Calculated properties

[r2SCAN] Ca4PtSn3 (Pmm2): electrons per atom (filled shells, Pt 5d) = 9.4, band centre from the Fermi level (filled shells, Pt 5d) = -3.02 eV, electrons per atom (filled shells, Sn 5s) = 1.6, band centre from the Fermi level (filled shells, Sn 5s) = -7.49 eV, electrons per atom (filled shells, Sn 5p) = 3.6, band centre from the Fermi level (filled shells, Sn 5p) = -2.26 eV
[r2SCAN] AgNbF6 (C2/m): electrons per atom (filled shells, Ag 4d) = 9.9, band centre from the valence band top (filled shells, Ag 4d) = -0.61 eV, electrons per atom (filled shells, Nb 4d) = 2.2, band centre from the valence band top (filled shells, Nb 4d) = -5.79 eV, electrons per atom (filled shells, F 2p) = 5.5, band centre from the valence band top (filled shells, F 2p) = -4.30 eV
[r2SCAN+rVV10] CsHgSbCl6 (P312): electrons per atom (filled shells, Cs 5p) = 6.0, band centre from the valence band top (filled shells, Cs 5p) = -6.75 eV, electrons per atom (filled shells, Hg 5d) = 10, band centre from the valence band top (filled shells, Hg 5d) = -5.65 eV, electrons per atom (filled shells, Sb 5s) = 2.0, band centre from the valence band top (filled shells, Sb 5s) = -6.88 eV
[r2SCAN] Ba4GaSn (P-1): electrons per atom (filled shells, Ba 5p) = 6.0, band centre from the Fermi level (filled shells, Ba 5p) = -14.44 eV, electrons per atom (filled shells, Ga 4s) = 1.5, band centre from the Fermi level (filled shells, Ga 4s) = -5.53 eV, electrons per atom (filled shells, Ga 4p) = 3.1, band centre from the Fermi level (filled shells, Ga 4p) = -1.06 eV
[r2SCAN+rVV10] Rb4OIBr (Cmcm): electrons per atom (filled shells, Br 4p) = 5.7, band centre from the valence band top (filled shells, Br 4p) = -3.98 eV
[r2SCAN] MnPd5Sb (P4/mmm): electrons per atom (filled shells, Mn 3d) = 5.4, band centre from the Fermi level (filled shells, Mn 3d) = -2.91 eV, electrons per atom (filled shells, Pd 4d) = 9.4, band centre from the Fermi level (filled shells, Pd 4d) = -2.81 eV, electrons per atom (filled shells, Sb 5s) = 1.5, band centre from the Fermi level (filled shells, Sb 5s) = -10.20 eV
[r2SCAN+rVV10] C24H44Cu2O10 (P-1): electrons per atom (filled shells, Cu 3d) = 9.3, band centre from the valence band top (filled shells, Cu 3d) = -1.98 eV, electrons per atom (filled shells, H 1s) = 0.6, band centre from the valence band top (filled shells, H 1s) = -4.74 eV, electrons per atom (filled shells, C 2p) = 2.8, band centre from the valence band top (filled shells, C 2p) = -4.91 eV
[r2SCAN+rVV10] Fr5TlCl6 (C2/m): electrons per atom (filled shells, Tl 6s) = 2.0, band centre from the valence band top (filled shells, Tl 6s) = -2.87 eV, electrons per atom (filled shells, Tl 6p) = 0.7, electrons per atom (filled shells, Cl 3p) = 5.7, band centre from the valence band top (filled shells, Cl 3p) = -0.97 eV
[r2SCAN] LaYbZn2 (Fm-3m): electrons per atom (filled shells, Yb 4f) = 13.8, band centre from the Fermi level (filled shells, Yb 4f) = -0.37 eV, electrons per atom (filled shells, Zn 3d) = 9.9, band centre from the Fermi level (filled shells, Zn 3d) = -7.26 eV
[r2SCAN+U] AgCuNiF6 (P-1): electrons per atom (filled shells, Ag 4d) = 9.3, band centre from the valence band top (filled shells, Ag 4d) = -2.42 eV, electrons per atom (filled shells, Cu 3d) = 9.1, band centre from the valence band top (filled shells, Cu 3d) = -3.35 eV, electrons per atom (filled shells, Ni 3d) = 8.1, band centre from the valence band top (filled shells, Ni 3d) = -2.26 eV
[r2SCAN] VPt4Zn3 (P4/mmm): electrons per atom (filled shells, V 3d) = 3.8, band centre from the Fermi level (filled shells, V 3d) = -1.97 eV, electrons per atom (filled shells, Pt 5d) = 9.2, band centre from the Fermi level (filled shells, Pt 5d) = -3.63 eV, electrons per atom (filled shells, Zn 3d) = 10, band centre from the Fermi level (filled shells, Zn 3d) = -7.47 eV
[r2SCAN+U] Ca3Ge3Mo2O12 (Ia-3d): electrons per atom (filled shells, O 2p) = 5.1, band centre from the valence band top (filled shells, O 2p) = -3.81 eV
[r2SCAN] Co2NiSi (I-4m2): electrons per atom (filled shells, Co 3d) = 7.9, band centre from the Fermi level (filled shells, Co 3d) = -2.42 eV, electrons per atom (filled shells, Ni 3d) = 8.9, band centre from the Fermi level (filled shells, Ni 3d) = -2.49 eV, electrons per atom (filled shells, Si 3p) = 3.2, band centre from the Fermi level (filled shells, Si 3p) = -5.07 eV
[r2SCAN+rVV10] Cs3Ag2HgCl9 (P-3m1): electrons per atom (filled shells, Cl 3p) = 5.6, band centre from the Fermi level (filled shells, Cl 3p) = -2.26 eV
[r2SCAN] MnAl5 (P6_322): electrons per atom (filled shells, Mn 3d) = 5.9, band centre from the Fermi level (filled shells, Mn 3d) = -2.46 eV, electrons per atom (filled shells, Al 3p) = 2.2, band centre from the Fermi level (filled shells, Al 3p) = -4.48 eV
[r2SCAN] V4Mo2Ge3C3 (C2/c): electrons per atom (filled shells, Ge 4p) = 2.8, band centre from the Fermi level (filled shells, Ge 4p) = -3.85 eV, electrons per atom (filled shells, C 2p) = 3.2, band centre from the Fermi level (filled shells, C 2p) = -5.01 eV
[r2SCAN+rVV10] Sn(CH3)2(SCN)2 (Pmmn): electrons per atom (filled shells, Sn 5s) = 1.0, band centre from the valence band top (filled shells, Sn 5s) = -6.94 eV, electrons per atom (filled shells, Sn 5p) = 1.5, band centre from the valence band top (filled shells, Sn 5p) = -4.30 eV, electrons per atom (filled shells, C 2p) = 2.8, band centre from the valence band top (filled shells, C 2p) = -3.92 eV
[r2SCAN+U] Cu3Fe4(PO4)6 (P-1): electrons per atom (filled shells, Cu 3d) = 9.2, band centre from the valence band top (filled shells, Cu 3d) = -3.33 eV, electrons per atom (filled shells, Fe 3d) = 5.6, band centre from the valence band top (filled shells, Fe 3d) = -5.89 eV, electrons per atom (filled shells, P 3p) = 1.0, band centre from the valence band top (filled shells, P 3p) = -5.41 eV
[r2SCAN] AgNiSnS4 (Imma): electrons per atom (filled shells, Ag 4d) = 9.7, band centre from the Fermi level (filled shells, Ag 4d) = -3.72 eV, electrons per atom (filled shells, Ni 3d) = 8.5, band centre from the Fermi level (filled shells, Ni 3d) = -2.74 eV, electrons per atom (filled shells, Sn 5s) = 1.2, band centre from the Fermi level (filled shells, Sn 5s) = -8.41 eV
[r2SCAN] CuPd2S4 (Cmmm): electrons per atom (filled shells, Cu 3d) = 9.6, band centre from the Fermi level (filled shells, Cu 3d) = -2.49 eV, electrons per atom (filled shells, Pd 4d) = 8.6, band centre from the Fermi level (filled shells, Pd 4d) = -4.10 eV, electrons per atom (filled shells, S 3p) = 4.5, band centre from the Fermi level (filled shells, S 3p) = -3.87 eV
[r2SCAN+rVV10] Tl2HgSiS4 (I-42m): electrons per atom (filled shells, S 3p) = 4.7, band centre from the valence band top (filled shells, S 3p) = -2.43 eV
[r2SCAN+U+rVV10] CsTi2Cl7 (P2/c): electrons per atom (filled shells, Cs 5p) = 6.0, band centre from the valence band top (filled shells, Cs 5p) = -7.17 eV, electrons per atom (filled shells, Ti 3d) = 2.4, band centre from the valence band top (filled shells, Ti 3d) = -2.37 eV, electrons per atom (filled shells, Cl 3p) = 5.5, band centre from the valence band top (filled shells, Cl 3p) = -3.00 eV
[r2SCAN] HfPt6Cu (P4/mmm): electrons per atom (filled shells, Hf 5d) = 2.9, band centre from the Fermi level (filled shells, Hf 5d) = -3.80 eV, electrons per atom (filled shells, Pt 5d) = 8.9, band centre from the Fermi level (filled shells, Pt 5d) = -3.49 eV, electrons per atom (filled shells, Cu 3d) = 9.8, band centre from the Fermi level (filled shells, Cu 3d) = -2.05 eV
[r2SCAN] MgZr2Co3 (P4/mmm): electrons per atom (filled shells, Zr 4d) = 3.3, band centre from the Fermi level (filled shells, Zr 4d) = -2.32 eV, electrons per atom (filled shells, Co 3d) = 7.8, band centre from the Fermi level (filled shells, Co 3d) = -2.16 eV